First-principles data

When F occupying the oxygen site in a-InGaZnO₄ (first coordination shell of the O site before defect formation: Ga 1.85 Å, Zn 2.05 Å, In 2.16 Å, In 2.55 Å) is calculated with HISS (remark: a learned potential made the glass; not checked against measurements; one site in one model), the (+/-) level's depth below the conduction band minimum is -0.50 eV.